Relaxed structures from a DFT study of these cases:
- a regular Si-Si bond with added Cl near the interface of nitrided SiO2 on Si(001)
- a regular Si-Si bond near the interface of nitrided SiO2 on Si(001)

They can include metastable forms and reference structures, such as a clean host or a free molecule. Learned potentials proposed many of the starting structures, and made any amorphous part.

A periodic cell (ClH5N9O79Si169, net moment 1 μB), relaxed in r2SCAN:
263
Lattice="12.1738 0 0 0 12.1738 0 0.1774 0.0424 29.7856" pbc="T T T"
O 0.749 5.769 0.129
O 4.862 9.843 0.168
O 7.217 2.592 0.307
Si 10.698 11.717 0.334
Si 1.613 0.287 0.366
Si 4.036 5.379 0.548
Si 8.767 3.045 0.556
O 1.291 3.411 0.644
Si 10.768 7.879 0.593
Si 6.361 10.36 0.608
Si 5.783 1.913 0.663
Si 8.489 6.993 0.729
Si 3.415 9.276 0.721
Si 0.079 6.34 1.555
Si 9.795 1.256 1.734
Si 1.415 2.207 1.747
Si 10.947 9.872 1.81
Si 4.858 3.663 1.901
Si 8.617 4.962 1.885
Si 3.761 7.287 1.871
Si 7.352 8.642 1.905
Si 6.108 0.034 1.998
Si 2.422 10.935 1.966
Si 11.648 1.839 3.1
Si 10.566 5.439 3.088
Si 1.845 6.752 3.121
Si 8.031 0.613 3.216
Si 6.743 4.321 3.196
Si 5.561 7.915 3.241
Si 9.171 9.283 3.247
Si 0.6 10.3 3.246
Si 3.084 2.967 3.251
Si 4.246 11.639 3.297
Si 9.865 7.325 4.446
Si 0.042 0.024 4.53
Si 7.386 2.473 4.532
Si 11.063 3.647 4.521
Si 2.437 4.882 4.486
Si 6.155 6.103 4.6
Si 1.26 8.503 4.585
Si 4.905 9.758 4.568
Si 3.708 1.243 4.687
Si 8.585 11.026 4.66
Si 5.582 1.858 5.946
Si 9.216 3.077 5.889
Si 0.67 4.275 5.913
Si 4.278 5.486 5.881
Si 8.034 6.72 5.868
Si 11.612 7.914 5.919
Si 3.095 9.131 5.928
Si 6.731 10.377 5.939
Si 1.845 0.618 5.954
Si 10.438 11.61 5.96
Si 6.151 0.023 7.305
Si 9.814 1.267 7.286
Si 1.271 2.466 7.294
Si 4.925 3.687 7.274
Si 8.612 4.906 7.261
Si 0.057 6.097 7.28
Si 3.702 7.3 7.279
Si 7.385 8.532 7.254
Si 11.032 9.75 7.285
Si 2.482 10.955 7.287
Si 7.995 0.625 8.636
Si 3.105 3.067 8.648
Si 6.762 4.308 8.616
Si 10.419 5.51 8.65
Si 5.549 7.913 8.618
Si 9.196 9.145 8.633
Si 4.312 11.581 8.64
Si 11.629 1.866 8.658
Si 1.882 6.703 8.651
Si 0.681 10.335 8.659
Si 3.696 1.23 9.992
Si 7.381 2.467 9.958
Si 11.04 3.7 10.009
Si 2.518 4.896 10.029
Si 6.16 6.116 10.014
Si 9.799 7.332 10.02
Si 1.272 8.511 10.036
Si 4.917 9.74 9.985
Si 8.597 10.966 9.993
Si 0.076 12.185 9.979
Si 5.548 1.853 11.298
Si 9.202 3.087 11.324
Si 6.757 10.338 11.326
Si 10.441 11.565 11.333
Si 1.884 0.608 11.369
Si 0.693 4.282 11.386
Si 4.343 5.538 11.405
Si 7.98 6.708 11.389
Si 11.61 7.928 11.407
Si 3.1 9.132 11.384
Si 9.863 1.256 12.62
Si 6.114 12.182 12.625
Si 1.323 2.444 12.727
Si 5 3.669 12.683
Si 8.593 4.865 12.743
Si 7.346 8.536 12.735
Si 2.437 10.942 12.745
Si 12.226 6.09 12.757
Si 3.727 7.364 12.814
Si 11.012 9.777 12.764
Si 8.002 0.648 13.866
Si 3.206 3.057 14.03
Si 4.306 11.546 14.014
Si 11.656 1.818 14.058
Si 6.795 4.234 14.133
Si 10.42 5.409 14.126
Si 1.844 6.751 14.128
Si 9.166 9.154 14.082
Si 5.576 7.969 14.198
Si 0.624 10.368 14.2
Si 2.549 4.878 15.35
Si 8.499 11.077 15.293
Si 3.806 1.207 15.352
Si 7.465 2.343 15.364
Si 9.794 7.277 15.375
Si 12.189 0.057 15.549
Si 11.072 3.581 15.502
Si 6.173 6.038 15.504
Si 4.958 9.877 15.547
Si 1.185 8.526 15.592
Si 5.8 1.281 16.627
Si 1.917 0.923 16.721
Si 0.936 3.894 16.704
Si 4.178 5.833 16.741
Si 7.936 6.967 16.726
Si 6.605 11.208 16.702
Si 10.083 12.074 16.68
Si 3.182 8.9 16.804
Si 11.386 8.059 16.88
H 10.807 9.43 16.915
Si 9.674 2.359 16.98
O 3.719 7.373 17.032
O 7.256 8.484 17.016
O 1.627 2.476 17.172
H 5.582 1.844 17.985
O 8.724 3.255 18.047
O 0.747 4.87 17.993
O 2.327 12.167 18.013
O 4.217 5.181 18.24
N 9.921 11.265 18.237
N 2.999 9.505 18.442
O 0.402 10.479 18.383
N 7.155 10.787 18.366
Cl 11.25 2.013 18.494
Si 7.026 9.081 18.524
Si 1.94 10.81 18.818
Si 8.399 6.659 19.019
O 5.548 8.703 19.02
Si 8.449 11.648 19.103
Si 11.187 7.458 19.239
Si 11.181 10.559 19.211
O 8.173 1.08 19.295
O 8.102 8.247 19.428
Si 8.29 2.695 19.519
O 7.158 5.767 19.527
Si 0.837 5.223 19.568
Si 4.054 8.748 19.608
N 9.945 6.196 19.665
O 0.43 6.797 19.719
Si 3.791 5.609 19.755
O 6.821 3.237 19.985
O 3.669 7.212 19.956
O 2.336 4.982 20.116
N 10.954 9.002 20.054
O 11.881 4.38 20.358
O 1.951 11.042 20.416
O 11.315 11.671 20.398
Si 6.522 4.723 20.577
O 8.732 11.135 20.621
Si 10.34 4.8 20.709
O 4.933 4.968 20.709
N 9.341 3.318 20.782
O 4.044 9.642 20.967
Si 10.061 11.664 21.425
Si 2.906 10.586 21.639
Si 10.72 9.007 21.792
O 7.326 5.021 21.956
O 9.799 0.899 22.073
Si 9.286 2.405 22.291
O 10.435 5.347 22.258
O 9.414 8.176 22.252
O 3.46 11.95 22.301
O 10.457 10.488 22.436
O 12.027 8.47 22.59
O 2.158 9.708 22.757
O 7.828 2.244 23.028
O 5.833 0.506 23.086
O 10.366 3.005 23.32
Si 7.031 5.656 23.409
Si 10.963 4.487 23.531
O 5.434 5.54 23.487
Si 4.294 0.322 23.558
O 0.399 4.447 23.606
O 7.42 7.22 23.576
Si 0.939 9.107 23.612
Si 8.736 8.165 23.735
Si 6.976 1.233 23.984
O 2.879 5.24 24.003
O 3.841 1.776 24.151
O 8.385 9.652 24.307
O 7.914 0.081 24.571
O 7.77 4.776 24.554
Si 4.349 5.434 24.646
O 1.42 7.914 24.59
O 0.363 10.277 24.557
Si 1.552 4.641 24.711
H 9.66 7.534 24.67
O 4.142 11.399 24.743
O 10.357 5.023 24.926
O 10.284 11.457 25.084
O 6.174 1.962 25.234
Si 8.73 11 25.152
Si 4.616 2.461 25.433
O 1.858 3.293 25.544
O 4.641 4.083 25.494
O 4.487 6.79 25.518
Si 8.957 4.631 25.651
Si 11.657 10.918 25.734
O 1.086 5.653 25.86
O 5.346 9.388 25.893
Si 0.885 7.227 25.955
Si 4.347 10.653 26.144
O 11.487 7.439 26.222
O 9.034 3.13 26.256
Si 5.246 7.862 26.469
O 0.353 12.05 26.488
O 2.965 10.008 26.718
O 8.362 10.762 26.707
O 6.723 7.352 26.801
N 3.76 2.042 26.893
O 8.7 5.642 26.865
O 11.248 9.88 26.897
Si 2.277 2.932 27.069
O 1.682 7.782 27.233
O 4.848 11.747 27.249
O 9.201 8.192 27.252
Si 10.799 8.402 27.315
O 10.789 1.48 27.475
Si 8.133 7.005 27.489
Si 9.386 2.258 27.584
O 1.144 2.021 27.737
Si 2.851 8.742 27.735
Si 12.238 0.84 27.76
H 7.259 1.336 27.779
O 4.282 7.963 27.773
N 8.225 1.042 27.859
Si 4.203 0.847 28.043
O 2.333 4.244 28.046
Si 8.439 11.543 28.123
O 9.537 3.307 28.832
O 11.336 8.093 28.795
O 9.859 11.323 28.9
O 2.943 0.411 28.968
O 5.34 1.484 29.006
O 7.293 10.843 29.025
O 7.922 6.796 29.064
H 5.123 5.619 29.174
O 2.547 9.191 29.245
N 0.209 0.103 29.344
Si 2.093 4.698 29.601

A periodic cell (ClH5N9O79Si169, net moment 1 μB), relaxed in r2SCAN:
263
Lattice="12.1738 0 0 0 12.1738 0 0.1774 0.0424 29.7856" pbc="T T T"
O 0.745 5.777 0.134
O 4.852 9.845 0.173
O 7.215 2.597 0.308
Si 10.691 11.72 0.344
Si 1.602 0.29 0.376
Si 4.033 5.385 0.55
Si 8.765 3.05 0.557
O 1.284 3.418 0.647
Si 10.766 7.879 0.591
Si 6.35 10.361 0.617
Si 5.782 1.92 0.673
Si 8.484 7.002 0.728
Si 3.407 9.276 0.73
Si 0.073 6.345 1.561
Si 9.792 1.263 1.735
Si 1.411 2.213 1.749
Si 10.947 9.873 1.806
Si 4.856 3.671 1.903
Si 8.614 4.969 1.879
Si 3.758 7.289 1.876
Si 7.349 8.648 1.907
Si 6.104 0.039 2.001
Si 2.415 10.939 1.969
Si 11.645 1.843 3.099
Si 10.562 5.443 3.085
Si 1.839 6.759 3.122
Si 8.029 0.619 3.213
Si 3.08 2.975 3.248
Si 6.743 4.33 3.191
Si 5.558 7.922 3.239
Si 9.17 9.287 3.241
Si 0.594 10.303 3.246
Si 4.24 11.647 3.295
Si 9.864 7.332 4.439
Si 0.038 0.029 4.526
Si 7.384 2.481 4.523
Si 11.062 3.652 4.514
Si 2.432 4.888 4.48
Si 6.157 6.114 4.591
Si 1.257 8.511 4.585
Si 4.901 9.765 4.56
Si 3.704 1.252 4.682
Si 8.586 11.033 4.652
Si 1.841 0.626 5.946
Si 5.581 1.869 5.935
Si 9.216 3.081 5.876
Si 0.665 4.283 5.906
Si 4.278 5.503 5.863
Si 8.036 6.728 5.858
Si 11.606 7.924 5.914
Si 3.092 9.144 5.921
Si 6.729 10.384 5.924
Si 10.434 11.618 5.955
Si 4.931 3.709 7.248
Si 8.62 4.912 7.241
Si 7.386 8.543 7.239
Si 6.147 0.028 7.286
Si 9.807 1.274 7.277
Si 1.266 2.474 7.282
Si 0.055 6.108 7.269
Si 3.702 7.313 7.264
Si 11.027 9.761 7.28
Si 2.48 10.966 7.28
Si 7.984 0.626 8.621
Si 11.621 1.874 8.645
Si 3.109 3.096 8.609
Si 6.774 4.316 8.589
Si 10.417 5.522 8.635
Si 1.881 6.721 8.633
Si 5.553 7.925 8.597
Si 9.189 9.159 8.627
Si 0.675 10.351 8.65
Si 4.313 11.593 8.625
Si 3.71 1.27 9.944
Si 7.365 2.467 9.934
Si 0.066 0.025 9.974
Si 11.037 3.711 9.99
Si 2.52 4.914 10
Si 6.184 6.125 9.977
Si 9.797 7.343 10.005
Si 1.273 8.528 10.019
Si 4.924 9.748 9.967
Si 8.585 10.977 9.99
Si 1.9 0.669 11.303
Si 5.536 1.864 11.287
Si 9.189 3.081 11.283
Si 4.37 5.539 11.343
Si 6.747 10.35 11.332
Si 10.426 11.571 11.333
Si 0.692 4.306 11.357
Si 7.983 6.726 11.379
Si 11.609 7.947 11.385
Si 3.106 9.148 11.359
Si 6.102 0.024 12.627
Si 9.845 1.271 12.609
Si 1.322 2.475 12.698
Si 4.983 3.69 12.664
Si 8.567 4.849 12.694
Si 12.216 6.108 12.73
Si 3.765 7.354 12.747
Si 7.363 8.552 12.748
Si 2.477 11.019 12.656
Si 11.008 9.778 12.757
Si 7.976 0.679 13.854
Si 11.654 1.849 14.022
Si 3.184 3.094 14.02
Si 1.895 6.732 14.035
Si 4.288 11.58 14.025
Si 6.762 4.26 14.101
Si 10.398 5.359 14.059
Si 9.178 9.168 14.13
Si 0.672 10.491 14.063
Si 5.568 7.983 14.183
Si 1.591 8.716 15.217
Si 9.645 7.136 15.328
Si 8.566 11.163 15.311
Si 3.77 1.254 15.362
Si 7.407 2.379 15.359
Si 2.478 4.878 15.374
Si 12.2 0.108 15.51
Si 11.023 3.573 15.492
Si 6.088 6.032 15.492
Si 5.019 9.914 15.544
Cl 11.148 9.481 16.549
Si 5.76 1.298 16.62
Si 10.122 0.069 16.73
Si 1.885 0.946 16.718
Si 9.344 2.441 16.699
Si 0.846 3.886 16.727
Si 4.109 5.836 16.744
Si 7.831 6.916 16.747
H 0.449 7.074 16.709
Si 6.66 11.252 16.685
Si 3.273 8.947 16.805
Si 11.213 7.46 17.009
O 7.23 8.469 17.018
O 3.701 7.389 17.053
O 1.402 2.429 17.267
H 5.58 1.863 17.983
O 0.642 4.839 18.034
O 2.357 12.178 17.979
O 9.001 3.213 18.154
O 4.144 5.172 18.241
N 7.201 10.801 18.348
N 9.973 11.449 18.31
N 3.014 9.524 18.448
Si 7.028 9.103 18.516
O 0.435 10.559 18.524
Si 1.989 10.853 18.844
O 5.554 8.735 19.034
Si 8.313 6.658 19.064
Si 8.455 11.688 19.125
O 8.112 1.1 19.333
Si 11.186 10.617 19.275
Si 11.037 7.413 19.366
O 8.11 8.27 19.417
Si 8.33 2.696 19.546
Si 0.753 5.203 19.605
O 6.992 5.89 19.571
Si 4.059 8.748 19.62
Si 3.738 5.599 19.761
N 9.811 6.159 19.797
O 0.303 6.761 19.807
O 6.859 3.318 19.886
O 3.674 7.207 19.961
O 2.267 5.005 20.127
N 10.905 9.022 20.082
O 11.8 4.317 20.36
O 2.045 11.124 20.431
O 11.305 11.692 20.504
Si 6.462 4.74 20.566
O 8.716 11.141 20.636
O 4.861 4.904 20.71
Si 10.28 4.761 20.786
N 9.33 3.263 20.858
O 4.053 9.622 20.992
Si 10.019 11.652 21.49
Si 2.946 10.606 21.661
Si 10.706 9.012 21.828
O 7.294 4.996 21.938
O 9.726 0.86 22.173
O 10.423 5.311 22.324
O 9.427 8.142 22.292
O 3.507 11.96 22.33
Si 9.265 2.38 22.374
O 10.4 10.469 22.494
O 12.038 8.496 22.593
O 2.16 9.742 22.765
O 5.852 0.511 23.142
O 7.813 2.269 23.12
O 10.376 2.968 23.377
Si 7.026 5.642 23.397
O 5.433 5.502 23.496
O 7.388 7.215 23.546
Si 4.309 0.337 23.599
O 0.409 4.421 23.619
Si 10.973 4.451 23.586
Si 0.952 9.123 23.619
Si 8.711 8.141 23.756
O 2.886 5.228 24.016
Si 6.978 1.232 24.059
O 3.855 1.796 24.178
O 8.374 9.631 24.33
O 7.8 4.79 24.538
O 7.916 0.071 24.623
O 1.441 7.918 24.581
O 0.369 10.275 24.58
Si 1.559 4.633 24.724
Si 4.354 5.429 24.662
H 9.595 7.481 24.71
O 4.128 11.417 24.778
O 10.381 4.989 24.984
O 10.283 11.435 25.105
Si 8.729 10.977 25.179
O 6.169 1.954 25.306
Si 4.614 2.47 25.475
O 4.645 4.092 25.535
O 4.497 6.8 25.508
O 1.858 3.289 25.563
Si 8.954 4.622 25.668
Si 11.662 10.915 25.757
O 1.084 5.659 25.856
Si 0.895 7.234 25.944
O 5.343 9.398 25.903
O 11.496 7.461 26.197
Si 4.343 10.659 26.171
O 9 3.116 26.263
Si 5.249 7.869 26.47
O 0.353 12.057 26.498
O 2.963 10.01 26.739
O 8.364 10.736 26.731
O 6.73 7.363 26.791
N 3.747 2.044 26.92
O 8.683 5.631 26.879
O 11.261 9.883 26.93
Si 2.267 2.934 27.091
O 1.687 7.778 27.228
O 9.214 8.18 27.249
Si 10.81 8.396 27.317
O 4.848 11.748 27.276
O 10.776 1.474 27.473
Si 8.132 7.008 27.491
Si 9.372 2.248 27.59
Si 2.852 8.735 27.745
Si 12.227 0.844 27.77
H 7.248 1.322 27.785
O 1.127 2.032 27.756
O 4.285 7.958 27.774
N 8.214 1.03 27.867
Si 4.197 0.848 28.065
O 2.324 4.254 28.053
Si 8.432 11.533 28.138
O 9.533 3.302 28.83
O 11.345 8.062 28.791
O 9.851 11.319 28.915
O 2.933 0.409 28.979
O 5.333 1.49 29.02
O 7.281 10.836 29.032
O 7.911 6.812 29.065
H 5.115 5.625 29.172
O 2.541 9.174 29.255
N 0.2 0.106 29.351
Si 2.087 4.706 29.61

A periodic cell (ClH5N9O79Si169, charge +1), relaxed in r2SCAN:
263
Lattice="12.1738 0 0 0 12.1738 0 0.1774 0.0424 29.7856" pbc="T T T"
O 0.75 5.77 0.127
O 4.86 9.843 0.169
O 7.214 2.593 0.31
Si 10.695 11.719 0.329
Si 1.609 0.288 0.361
Si 4.035 5.381 0.542
Si 8.764 3.047 0.55
O 1.292 3.413 0.641
Si 10.767 7.878 0.587
Si 6.359 10.36 0.604
Si 5.78 1.913 0.658
Si 8.486 6.995 0.723
Si 3.412 9.276 0.716
Si 0.078 6.341 1.55
Si 9.793 1.259 1.731
Si 1.413 2.21 1.743
Si 10.945 9.873 1.805
Si 4.855 3.665 1.897
Si 8.614 4.964 1.881
Si 3.759 7.288 1.868
Si 7.35 8.643 1.902
Si 6.105 0.035 1.996
Si 2.418 10.937 1.962
Si 11.645 1.842 3.096
Si 10.563 5.441 3.084
Si 1.843 6.755 3.117
Si 8.028 0.616 3.21
Si 3.083 2.97 3.247
Si 6.74 4.323 3.19
Si 5.559 7.917 3.237
Si 9.169 9.285 3.24
Si 0.597 10.302 3.241
Si 4.242 11.64 3.292
Si 9.863 7.328 4.44
Si 0.039 0.027 4.525
Si 7.382 2.477 4.526
Si 11.06 3.65 4.516
Si 2.434 4.886 4.482
Si 6.153 6.106 4.595
Si 1.258 8.506 4.58
Si 4.902 9.76 4.564
Si 3.704 1.245 4.682
Si 8.583 11.029 4.654
Si 1.841 0.619 5.949
Si 5.579 1.861 5.94
Si 9.213 3.08 5.882
Si 0.667 4.278 5.908
Si 4.276 5.49 5.877
Si 8.032 6.723 5.861
Si 11.609 7.919 5.913
Si 3.092 9.134 5.923
Si 6.728 10.38 5.932
Si 10.435 11.613 5.954
Si 7.384 8.537 7.247
Si 6.148 0.026 7.297
Si 9.812 1.27 7.278
Si 1.267 2.469 7.288
Si 4.921 3.691 7.268
Si 8.609 4.91 7.253
Si 0.053 6.101 7.273
Si 3.7 7.306 7.277
Si 11.029 9.754 7.279
Si 2.477 10.956 7.283
Si 7.992 0.627 8.627
Si 3.102 3.073 8.642
Si 6.759 4.315 8.607
Si 10.415 5.516 8.642
Si 1.875 6.71 8.645
Si 5.549 7.92 8.612
Si 9.194 9.149 8.627
Si 4.31 11.584 8.631
Si 11.625 1.869 8.652
Si 0.677 10.336 8.657
Si 7.379 2.472 9.944
Si 0.072 0.015 9.975
Si 3.689 1.231 9.981
Si 11.038 3.706 9.998
Si 2.506 4.9 10.02
Si 6.161 6.124 10.006
Si 9.798 7.337 10.014
Si 1.263 8.512 10.037
Si 4.911 9.748 9.981
Si 8.597 10.971 9.984
Si 5.549 1.856 11.283
Si 9.197 3.093 11.311
Si 6.762 10.337 11.317
Si 10.438 11.566 11.33
Si 1.882 0.61 11.364
Si 0.684 4.287 11.384
Si 4.332 5.559 11.386
Si 7.979 6.721 11.385
Si 11.601 7.928 11.412
Si 3.096 9.134 11.378
Si 9.867 1.269 12.606
Si 4.964 3.671 12.645
Si 6.094 12.182 12.61
Si 1.312 2.444 12.716
Si 8.599 4.873 12.729
Si 7.345 8.546 12.74
Si 2.429 10.941 12.739
Si 12.214 6.087 12.764
Si 3.721 7.372 12.812
Si 11.005 9.782 12.765
Si 8.012 0.644 13.853
Si 3.194 3.062 14.022
Si 4.304 11.536 14.008
Si 11.656 1.81 14.058
Si 6.759 4.31 14.09
Si 10.405 5.414 14.146
Si 1.837 6.756 14.126
Si 9.16 9.171 14.091
Si 5.569 7.984 14.197
Si 0.624 10.357 14.197
Si 7.187 2.323 15.191
Si 3.783 1.198 15.323
Si 2.557 4.887 15.342
Si 8.496 11.098 15.318
Si 9.793 7.292 15.384
Si 12.188 0.042 15.543
Si 11.081 3.567 15.505
Si 6.164 6.07 15.516
Si 1.182 8.523 15.597
Si 4.952 9.88 15.555
Si 1.911 0.913 16.72
Si 5.75 1.26 16.662
Si 0.957 3.901 16.695
Si 4.173 5.837 16.746
Si 7.941 6.979 16.736
Si 6.599 11.202 16.727
Si 10.098 12.067 16.71
Si 3.174 8.901 16.814
Si 11.386 8.063 16.89
H 10.81 9.435 16.915
O 3.712 7.374 17.033
O 7.255 8.493 17.024
Si 9.936 2.306 17.157
O 1.627 2.47 17.155
H 5.539 1.927 17.971
O 8.804 3.168 18.03
O 0.738 4.853 17.993
O 2.327 12.161 18.006
O 4.211 5.176 18.237
N 9.924 11.249 18.257
N 2.997 9.502 18.448
O 0.401 10.477 18.391
N 7.151 10.785 18.381
Si 7.019 9.078 18.539
Cl 11.384 1.972 18.65
Si 1.939 10.807 18.826
Si 8.4 6.666 19.031
O 5.541 8.696 19.021
Si 8.453 11.631 19.127
Si 11.187 10.542 19.234
O 8.175 1.062 19.312
Si 11.188 7.453 19.25
O 8.102 8.252 19.439
Si 8.304 2.677 19.521
O 7.152 5.776 19.52
Si 0.837 5.218 19.57
Si 4.049 8.742 19.619
N 9.944 6.193 19.668
O 0.436 6.793 19.709
Si 3.79 5.601 19.757
O 6.834 3.247 19.931
O 3.667 7.203 19.957
O 2.335 4.97 20.109
N 10.958 8.99 20.069
O 11.877 4.384 20.362
O 1.955 11.048 20.419
O 11.317 11.653 20.419
Si 6.526 4.719 20.565
O 8.735 11.115 20.639
Si 10.336 4.8 20.722
O 4.935 4.951 20.697
N 9.345 3.309 20.779
O 4.041 9.639 20.971
Si 10.063 11.648 21.448
Si 2.906 10.589 21.647
Si 10.725 8.992 21.813
O 7.327 5.005 21.943
O 9.802 0.893 22.071
Si 9.286 2.397 22.299
O 10.428 5.343 22.265
O 9.417 8.162 22.262
O 3.461 11.954 22.299
O 10.461 10.473 22.456
O 12.036 8.457 22.598
O 2.155 9.709 22.758
O 7.825 2.238 23.023
O 5.832 0.502 23.086
O 10.367 3.002 23.319
Si 7.028 5.645 23.399
Si 10.965 4.483 23.539
O 5.432 5.519 23.474
Si 4.293 0.324 23.561
O 0.4 4.445 23.601
O 7.407 7.213 23.555
Si 0.945 9.101 23.621
Si 8.723 8.153 23.739
Si 6.974 1.227 23.986
O 2.879 5.237 24.001
O 3.843 1.78 24.149
O 8.38 9.644 24.306
O 7.776 4.773 24.542
O 7.918 0.075 24.565
Si 4.351 5.43 24.641
O 1.435 7.91 24.595
O 0.363 10.27 24.561
Si 1.552 4.638 24.709
H 9.633 7.512 24.681
O 4.132 11.401 24.742
O 10.359 5.017 24.933
O 10.283 11.448 25.082
O 6.175 1.959 25.234
Si 8.727 10.993 25.151
Si 4.617 2.462 25.434
O 1.858 3.289 25.541
O 4.643 4.083 25.496
O 4.496 6.79 25.503
Si 8.954 4.628 25.651
Si 11.656 10.915 25.737
O 1.081 5.649 25.858
O 5.343 9.389 25.886
Si 0.888 7.223 25.956
Si 4.341 10.652 26.142
O 11.489 7.445 26.212
O 9.028 3.126 26.252
Si 5.247 7.863 26.461
O 0.351 12.052 26.484
O 2.961 10.003 26.715
O 8.358 10.759 26.706
O 6.726 7.357 26.794
N 3.759 2.041 26.892
O 8.694 5.639 26.863
O 11.248 9.882 26.905
Si 2.276 2.93 27.066
O 1.682 7.772 27.237
O 4.844 11.743 27.248
O 9.204 8.189 27.251
Si 10.801 8.401 27.312
O 10.786 1.479 27.473
Si 8.132 7.006 27.484
Si 9.382 2.257 27.58
O 1.143 2.022 27.737
Si 2.851 8.736 27.732
Si 12.235 0.843 27.755
H 7.255 1.334 27.769
O 4.283 7.958 27.765
N 8.22 1.042 27.856
Si 4.201 0.845 28.04
O 2.332 4.244 28.041
Si 8.435 11.543 28.119
O 9.533 3.307 28.828
O 11.338 8.086 28.791
O 9.854 11.324 28.901
O 2.942 0.412 28.968
O 5.338 1.481 29.004
O 7.289 10.842 29.022
O 7.919 6.798 29.061
H 5.127 5.623 29.173
O 2.548 9.187 29.242
N 0.207 0.105 29.341
Si 2.092 4.699 29.595
